Simulation summary

Q: What does r²SCAN give for Ag4ZnAl3 (I4/mmm)?
A: The volume is 16.1 Å³/atom.

Task: estimate the r²SCAN+U+rVV10 result for Rb3LiMn2Br9 (P-3m1).
Answer: volume 29.1 Å³/atom